revTPSS run on BaGe2Te3 in P-3m1, no. 164 finished: mean electron effective mass = 0.17 m_e